Simulation summary

- hydroxylated monoclinic ZrO2(-111) surface (4.5 bridging OH/nm²), surface O atom (bonded to 2 Zr, and to Hf of the adsorbate; 0.4 Å below the adsorbate-free surface's top heavy atom) beside the adsorbed product of the step O-H* + O-Hf(NMe2)3* → (O)2Hf(NMe2)2* + HNMe2 (earlier: Hf(NMe2)4 binds at O-H and loses NMe2 as HNMe2), θ = 0.75 nm⁻²: r²SCAN+rVV10 (remark: the product may have lower forms) minimum bond distance r_min(O–Zr) 2.05 angstrom, O-Zr bond length (max) 2.18 angstrom, O–Hf(ads) bond length 2.03 angstrom